First-principles data

Within SevenNet-0 (machine-learned potential), rhombohedral Cu6Sn in R-3m (under biaxial strain of +0.75% in the (10-10) plane) is found to have a volume of 13.4 Å³ per atom.

Ti4WMn5 in P4/mmm was studied in DFT (PBEsol), where its formation energy equals -0.27 eV per atom.

monoclinic ZrTiMn2Co2 in Pc was studied in MACE-MPA-0 (machine-learned potential), where its shear modulus (Hill average) equals 50.95 GPa, its Young's modulus (Hill average) equals 134.9 GPa, its highest zone-centre vibration of the computed cell equals 314.3 cm⁻¹, its energy relative to the P-4m2 order equals -13.15 meV/atom, its Poisson's ratio (Hill average) equals 0.324 and its longitudinal speed of sound in a polycrystal equals 5.078 km/s.

trigonal Ag2CuIn in P3m1 (12 GPa) was studied in WC, where its volume equals 15.7 Å³ per atom.

Within HSE06 hybrid DFT, TaNbV2C3 in R3m is found to have a density of states within about 0.2 eV of the Fermi level of 0.327 states/eV per atom.

orthorhombic MgFeIr in Imma (parallel (FM) spin order) was studied in DFT (PBEsol), where its lattice constant a equals 4.742 Å, its lattice constant b equals 5.308 Å, its lattice constant c equals 6.929 Å, its density equals 10.37 g/cm³ and its mean distance to the nearest neighbour equals 2.570 Å.

Within rVV10, alpha-arsenic ([1-100] axis strained by +2%, remaining dimensions unchanged) is found to have a lowest optical phonon at the zone centre (negative if imaginary) of 169.2 cm⁻¹.

Within HSE06 hybrid DFT, monoclinic Rb6H4ClF in C2/m is found to have a density of 2.796 g/cm³, a mean distance to the nearest neighbour of 2.987 Å, a lattice constant a of 22.30 Å, a lattice constant b of 4.299 Å, a lattice constant c of 7.510 Å and a β of the conventional cell of 109.6 °.

tetragonal Co2Pt2PdNi in P4mm (under biaxial strain of -0.75% in the (001) plane) was studied in r2SCAN meta-GGA, where its density of states within about 0.2 eV of the Fermi level equals 0.890 states/eV per atom, its spin polarisation near the Fermi level equals -67.39 % and its largest spin moment on one atom equals 2.202 μB.

triclinic Cu3AgAl3 in P1 (P1 atomic arrangement with 42% mixed pairs) was studied in r2SCAN+SOC, where its density of states within about 0.4 eV of the Fermi level equals 0.262 states/eV per atom.

Within DFT-LDA, trigonal GaBN2 in P3m1 is found to have a hole mass (harmonic mean over directions) of 0.703 m_e.

Within PBEsol+DMFT, tetragonal titanium digermanide in I4/mmm is found to have a largest lasting moment of a d shell in the paramagnet of 0.215 μB, a largest instantaneous moment of a d shell of 1.649 μB and a mass enhancement of the quasiparticles of 1.156.

Within rSCAN, an isolated sheet of Sn3TeSeS4 (remark: doubtful) is found to have an ionization energy of 6.40 eV.

Within HSE06 hybrid DFT, CsSrP in P4/nmm is found to have a density of 3.559 g/cm³, a mean distance to the nearest neighbour of 3.223 Å, a lattice constant a of 5.382 Å, a lattice constant c of 8.101 Å and a mean distance from the Sr site to its 4 nearest neighbours of 3.061 Å.

Within HSE06 hybrid DFT, cubic TaRuFeAl in F-43m is found to have an elastic constant C44 of 170.9 GPa, a Poisson's ratio (Hill average) of 0.231, a longitudinal speed of sound in a polycrystal of 6.486 km/s, a transverse speed of sound in a polycrystal of 3.836 km/s and an elastic Debye temperature of 530.3 K.

cubic V4N in Pm-3m was studied in DFT-LDA, where its lowest optical phonon at the zone centre (negative if imaginary) equals 189.8 cm⁻¹.

W2S2SeTe in P3m1 was studied in r2SCAN+D3(BJ), where its volume equals 20.2 Å³ per atom.

rhombohedral Cu3AuSn6 in R-3m (-1% uniaxial strain parallel to [0001]) was studied in vdW-DF2, where its density of states within about 0.2 eV of the Fermi level equals 0.425 states/eV per atom.

Within PET-OMAD-S (machine-learned potential), Ta2WMoN4 in P3m1 (at 4 GPa) is found to have a volume of 10.2 Å³ per atom.

Within r2SCAN meta-GGA, orthorhombic MnFe3Co2Pt4 in Pmm2 (cell parameters taken from MnFe3Co2Ni4) is found to have a magnetic moment of 1.68 μB per atom.

Within DFT-LDA, monoclinic ZrSi2GeO8 in Cm is found to have a computed band gap of 3.65 eV.

Within HSE06 hybrid DFT, Mn2GeBr6 in P-31m is found to have a magnetic moment of 1.11 μB per atom.

Within SCAN0, KNaBa2Br6 in R3 is found to have a computed band gap of 6.68 eV.

Within DFT (PBEsol), orthorhombic Sc5SbTe4 in Immm is found to have a volume of 24.4 Å³ per atom.

Within PET-OMat-S (machine-learned potential), Pd4Co5 in I4/mmm is found to have a volume of 13.0 Å³ per atom.

Within DFT (PBEsol), tetragonal lutetium niobate in I41/amd is found to have a lowest optical phonon at the zone centre (negative if imaginary) of 73.85 cm⁻¹, an onset of strong absorption (10 per μm) of 4.861 eV, a reflectance at 589 nm of 14.69 %, a refractive index at 589 nm of 2.243, an extinction coefficient at 589 nm of 0.000 and a refractive index at 193 nm of 2.407.

Within r2SCAN+D3(BJ)-ATM, monoclinic C5H4N2O2 in P21/m (-1% uniaxial strain parallel to [010]) (remark: doubtful) is found to have an electron effective mass of 3.05 electron masses.

hexagonal TiSn in P63/mmc was studied in rSCAN, where its volume equals 26.9 Å³ per atom.

Within rVV10, monoclinic C8H18N2Te4 in C2/m is found to have an electron effective mass of 1.21 electron masses.

Within PET-OMat-S (machine-learned potential), tetragonal Zr6RuRh in I4/mmm is found to have a formation energy of -0.35 eV per atom.

Within DFT (PBEsol), B2 titanium aluminide in Pm-3m (remark: doubtful: the cell is unstable against strain in DFT) is found to have an elastic constant C11 of 84.93 GPa, an elastic constant C12 of 135.8 GPa and an elastic constant C44 of 74.80 GPa.

Within DFT (PBEsol), MgSc2SiS6 in R-3 is found to have an elastic Debye temperature of 416.9 K.